Calculated properties

Task: estimate the HISS result for C substituting for O together with added H near the amorphous SiO2/amorphous InGaZnO4 interface (structural model 2) (a-InGaZnO4 side of interface 1, d = 1.9 Å) (remark: one site in one model; the glass itself may hold the carrier; the passivant doesn't stay bonded at the defect; includes a wider rearrangement of the stack; an unsure charge correction; its depth differs with its charge; the same calculation in HSE06 missed its lab check).
Answer: ε(+7/-1) − E_VBM, a-InGaZnO4 3.40 eV

Task: estimate the r2SCAN-D4/SMD//B3LYP-D4 result for the breaking of the Sc-N bond in a cluster model of ScN, Sc(OH)F(H2O)-NHSc(OH)2(H2O), on reaction with HF2⁻ in the aqueous phase (extra explicit waters: 3, etchant: 1 M, path: new group binds to the metal first) (remark: this method missed its lab check; includes the metal's uptake of water; the metal may hold too few waters; forms with a further bridge, which can be much lower, were left out).
Answer: Gibbs free energy of association of the separated reactants into the reactant complex at 25 °C -84.9 kJ/mol, G_rel of the 1st TS (forming Sc–F bond, 25 °C, zero at separated reactants) -59.4 kJ/mol, Gibbs free energy at 25 °C of intermediate Int1 (after the metal binds a new ligand other than water, before bond cleavage) referenced to the infinitely separated reactants -116.0 kJ/mol, Gibbs energy at 25 °C of the second transition state, where the scandium–fluorine bond forms, referenced to infinitely separated reactants -87.4 kJ/mol, Gibbs free energy of the second intermediate (bond intact, new non-water ligand on the metal) relative to the separated reactants at 25 °C -141.1 kJ/mol and Gibbs energy of the third activated complex (breaking of the Sc-N bond and transfer of H) minus that of the separated reactants at 25 °C -102.5 kJ/mol

Q: What does rev-vdW-DF2 with HSE06 band edges give for a gadolinium atom occupying an aluminum lattice site (Gd_Al) in ordered Sc0.125Al0.875N in #8 (ordered-alloy cell, site 2a, N coordination number 4, mean distance to these N atoms 1.91 Å, with elemental reference states as the atomic chemical potentials) (remark: not converged with the cell's size; the guest's 4f shell is frozen; not checked against measurements)?
A: The energy of defect formation with the Fermi level at the gap centre is 1.49 eV and the preferred defect charge q with the electron chemical potential at mid-gap is 0.00 e.

Task: estimate the HISS result for a defect pair of oxygen at an interstitial site and a silicon-site vacancy (O_i–V_Si) in 4H-silicon carbide in #186 (Si(h) site, total magnetization 0 μ_B (q = 0) and 1 μ_B (q = -1)) (remark: the same atoms are lower as another defect; the spin is unsure; may be a broken-symmetry spin state; such barriers missed their lab check, and real ones can be far lower).
Answer: Marcus activation energy for hole capture by the defect in charge state -1 1.40 eV

Task: estimate the LAK on r2SCAN geometries result for an O atom (bonded to 2 In and 1 Ga; 3.22 Å from the defect) at an O vacancy with one H 2.9 Å away (charge -1; as H on metal; the missing O was bonded to 2 In, 1 Ga and 1 Zn; the metals nearest to the vacant site are Ga at 1.6 Å, In at 1.9 Å, Zn at 2.3 Å, In at 2.3 Å and Zn at 3.0 Å) in amorphous In-Ga-Zn oxide (In:Ga:Zn = 2:1:1) (remark: such values missed their lab check; a learned potential made the glass; it may ionize in a larger cell; metals trap two of the electrons, and in HSE06 such forms are almost never as stable as charge +1).
Answer: nuclear quadrupole coupling constant C_Q of ¹⁷O 4.59 MHz

Q: What does HSE06 ΔSCF on r2SCAN+rVV10 geometries give for a surface Hf atom (bonded to 6 O, and to N of the adsorbate; 1.5 Å below the adsorbate-free surface's top heavy atom; one of 2 alike) beside intact adsorbed Sn(NMe2)4 on hydroxylated monoclinic HfO2(-111) surface (2.3 terminal OH/nm², 2.3 bridging OH/nm²) (coverage 0.76 × 10¹⁴ cm⁻²) (remark: its lab check passed, but had no case like this; at best metastable, as a reacted form is lower; less sure for a transition metal in a compound)?
A: The Hf 4f7/2 binding energy shift relative to the substrate peak is -0.01 eV.

Q: What does optB88-vdW//rev-vdW-DF2 give for cyclo[C(CF3)CHC(CF3)OSiO]* → SiOC(CF3)(CHC(CF3)(O))* on Cu(111) (remark: the same calculation in rev-vdW-DF2 missed its lab check; only an estimate, as no saddle converged; the top lies below the separated reactants or products)?
A: The forward barrier Ea,fwd, referenced to the adsorbed reactant is 0.85 eV.

Q: What does DLPNO-CCSD(T)/CBS//B3LYP-D4 plus ωB97M-V/SMD solvation give for the oxidation of the Al–N bond in the AlN cluster model Al(OH)2(H2O)-NH2 by H2O2 in aqueous solution (multistep oxidation in 1 M etchant with 3 extra explicit solvent waters) (remark: this method missed its lab check; includes the metal's uptake of water; the metal may hold too few waters)?
A: The Gibbs free energy of association of the separated reactants into the reactant complex at 25 °C is 11.5 kJ/mol, the first transition-state Gibbs energy referenced to infinitely separated reactants (aluminum–oxygen bond formation and 2 hydrogen transfers, 25 °C) is 59.5 kJ/mol, the Gibbs free energy of the intermediate (bond intact, new non-water ligand on the metal) relative to the separated reactants at 25 °C is 26.7 kJ/mol, the relative Gibbs energy of TS2 at 25 °C (forming N–O, breaking Al–N and O–O, transferring H, separated reactants = 0) is 152.7 kJ/mol and the G(product complex) − G(separated reactants) at 25 °C is -84.1 kJ/mol.

Task: estimate the r2SCAN with HSE06 band edges result for a lead atom occupying an aluminum lattice site (Pb_Al) in Al7BN8 in #8 (chemically ordered alloy, 4b position with a first shell of 4 N at a mean radius of 1.90 Å, each μ fixed at its elemental-phase value) (remark: not checked against measurements).
Answer: energy of defect formation with the Fermi level at the gap centre 6.32 eV and preferred defect charge q with the electron chemical potential at mid-gap 1 e

Task: estimate the DFT (r2SCAN) result for V_O containing one H in amorphous In_4Ga_1Sn_1O_x (EF − E_CBM = 0, vs. ½O2 and ½H2) (remark: a learned potential made the glass; not checked against measurements; some of its traps are shallow in r2SCAN, and may ionise in a larger cell; at some sites another trap is over 1 eV lower).
Answer: σ(E_f) over sites, q = -1 0.59 eV

Q: What does DFT (r2SCAN) give for SiGe (F-43m) at a substitutional V doping level of 3.7×10²⁰ cm⁻³ (Si-site dopant fraction x = 1.56%) (atomically ordered alloy, neutral dopants on a regular lattice, r2SCAN cell of the dopant-free crystal, SOC off) (remark: not checked against measurements)?
A: The V character at the bottom of the conduction band is 4.9 % and the Ec(minority spin) − Ec(majority spin) is 0.003 eV.

Task: estimate the G0W0@ωB97X-D3(BJ)//ωB97X-D3(BJ) result for gaseous HfCl3(NiPr2) (name: trichloro(diisopropylamido)hafnium) (remark: not checked against measurements).
Answer: binding energy of occupied level 7, counted from the highest, with levels of like energy grouped 12.3 eV, binding energy of occupied level 8, counted from the highest, with levels of like energy grouped 12.6 eV, binding energy of occupied level 9, counted from the highest, with levels of like energy grouped 12.7 eV, binding energy of occupied level 10, counted from the highest, with levels of like energy grouped 13.1 eV, binding energy of occupied level 11, counted from the highest, with levels of like energy grouped 13.3 eV and binding energy of occupied level 12, counted from the highest, with levels of like energy grouped 14.0 eV

Task: estimate the DFT (r2SCAN) result for GaSb in F-43m (under a constant hydrostatic pressure of 8 GPa, in tension along [111], other stresses relaxed, stress and strain counted from the hydrostatic state).
Answer: bond distance r_Ga–Sb (bond with the largest elongation, ε_tensile = 12.5%) 2.738 Å, bond distance r_Ga–Sb (bond with the largest elongation, ε_tensile = 15%) 2.789 Å, bond distance r_Ga–Sb (bond with the largest elongation, ε_tensile = 17.5%) 2.839 Å, bond distance r_Ga–Sb (bond with the largest elongation, ε_tensile = 20%) 2.874 Å, bond distance r_Ga–Sb (bond with the largest elongation, ε_tensile = 22.5%) 2.916 Å and bond distance r_Ga–Sb (bond with the largest elongation, ε_tensile = 25%) 2.937 Å

Task: estimate the r2SCAN+rVV10 result for a surface O atom (bonded to Ga and In, and to Ta of the adsorbate; 0.6 Å below the adsorbate-free surface's top heavy atom) beside the adsorbed product of the step O-H* + O-Ta(NMe2)4* → (O)2Ta(NMe2)3* + HNMe2 (earlier: Ta(NMe2)5 binds at O-H and loses NMe2 as HNMe2) on amorphous InGaZnO4 surface at a coverage of 6.9 OH per nm² (coverage 0.86 × 10¹⁴ cm⁻²) (remark: one small patch, and a learned potential made the glass; the surface is metastable, as it has a lower form; the product may have lower forms).
Answer: O–Ga bond length 1.92 Å, O–In bond length 2.11 Å and distance from surface O to the bonded Ta atom of the adsorbate 1.99 Å

Q: What does DFT (r2SCAN) give for wurtzite-type ZnO with sodium substituted on 8.33% and boron on 8.33% of the cation sites (relaxed lattice parameters and positions (zero stress), one Zn40Na4B4O48 SQS, no configurational averaging) (remark: not checked against measurements)?
A: The √(C33^D/ρ) is 6.16 km/s.

Task: estimate the DFT (r2SCAN) result for polar orthorhombic (Pca21) Hf0.5Zr0.5O2 with Ga on 3.12% of the cation sites and P on 3.12% of the cation sites (σ = 0, one Hf15Zr15GaPO64 SQS supercell, coherent polarization reversal with polar/spacer layer exchange) (remark: not checked against measurements).
Answer: energy difference between the reversed and initial states at fixed dopant positions -11.1 meV per formula unit and half the switched polarization along c 41.5 μC cm⁻²

Task: estimate the rev-vdW-DF2//r2SCAN+rVV10 result for the etch step (*Ge)GeI3 → *GeI + GeI2(g) (GeI2 leaving; once the site has reacted with 2 HI) on Ge(111), with one H on each top Ge atom (1.25 nm² cell) (remark: not checked against measurements).
Answer: ΔE_rxn before desorption of the products 0.10 eV

Q: What does hybrid DFT (HSE06) give for a defect pair of a zirconium atom occupying an aluminum lattice site and a carbon atom occupying a nitrogen lattice site (Zr_Al–C_N) in w-aluminum nitride (charge -1, spin 1/2, about Cs symmetry, nucleus: Al with 1 C at 1.91 Å and 3 N at 1.91 to 1.93 Å, 3.29 Å from the atom with the most spin) (remark: rough, as it's sensitive to the k-mesh; the isotropic part lacks core polarization)?
A: The smallest-magnitude principal component of A(²⁷Al) is 24.7 MHz, the aluminum-27 A-tensor principal value ranked second by magnitude is 24.8 MHz and the principal ²⁷Al hyperfine coupling of largest magnitude is 30.3 MHz.

Q: What does hybrid DFT (HSE06) give for substitutional In on the As site near the In-terminated InAs(001) surface covered with HfO2 (1.1 Å into the InAs from interface 2, the lower cation-terminated (001) face of InAs against HfO2, at a site bonded to 4 In) (remark: one site in one model; this method missed its lab check)?
A: The Hubbard U of the defect level, U_eff, with q = -1 as the middle charge state is 0.09 eV.

Q: What does transition-state theory with Eckart tunneling on PW6B95-D3(BJ)//ωB97X-D3(BJ) give for the gas-phase ligand exchange Sc(Me-amd)Cp2 + SiH3N(CH3)2 → Sc(N(CH3)2)Cp2 + SiH3N(C(CH3)(NCH3))(CH3) (Me-amd: N,N'-dimethylacetamidinate) (remark: not checked against measurements)?
A: The log10 of the bimolecular rate constant in cm³/(molecule·s) at 100 °C (high-pressure limit) is -26.2, the log10 of the bimolecular rate constant in cm³/(molecule·s) at 200 °C (high-pressure limit) is -24.2, the log10 of the bimolecular rate constant in cm³/(molecule·s) at 300 °C (high-pressure limit) is -23.0 and the log10 of the bimolecular rate constant in cm³/(molecule·s) at 400 °C (high-pressure limit) is -22.1.

Q: What does transition-state theory on rev-vdW-DF2 on r2SCAN+rVV10 geometries give for one He atom in MgSiO3 in non-crystalline form (remark: not checked against measurements; a learned potential made the glass; uncertain by an order of magnitude or more; a real film may be far more permeable)?
A: The base-10 logarithm of the dilute-gas permeability P in mol/(m s Pa) at 25 °C, median across 5 cells is -32.0, the base-10 logarithm of the dilute-gas permeability P in mol/(m s Pa) at 200 °C, median across 5 cells is -25.1, the base-10 logarithm of the dilute-gas permeability P in mol/(m s Pa) at 400 °C, median across 5 cells is -21.7 and the base-10 logarithm of the dilute-gas permeability P in mol/(m s Pa) at 900 °C, median across 5 cells is -18.1.

Q: What does optB86b-vdW on r2SCAN geometries give for iron at an interstitial site (Fe_i) in Nb4N3 in #139 (remark: not checked against measurements)?
A: The heat of solution of Fe from bulk iron is 2.89 eV.

Task: estimate the r2SCAN with a full core hole result for an O atom (neighbours Ga at 1.83 Å (which has 4 O), Ga at 1.92 Å (5 O), In at 2.12 Å (6 O); 3.65 Å from the defect) at an O vacancy (charge 0; the missing O was bonded to 1 In and 2 Ga; nearest metals In at 1.2 Å, Ga at 1.6 Å, Ga at 3.2 Å, Ga at 3.3 Å and Ga at 3.4 Å) in In-Ga-Zn oxide (amorphous, 1:4:1 metal atomic ratio) (remark: such values missed their lab check; a learned potential made the glass; includes a lasting rearrangement of the glass).
Answer: shift in the O K-edge absorption threshold with respect to the same atom without the defect -0.37 eV and O K-edge XANES centroid shift (same atom, with defect minus without) 0.10 eV

Task: estimate the RPBE//r2SCAN+rVV10 result for hexagonal La2O3(0001), originally bare, with an adsorbed HBr density of 3.3 nm⁻² (simulation cell with a 1.20 nm² cross-section parallel to the surface) (remark: a rebuilt layer, which a real surface needn't reach).
Answer: vacuum potential energy step change from the unmodified surface, relative to the deep-slab potential 0.86 eV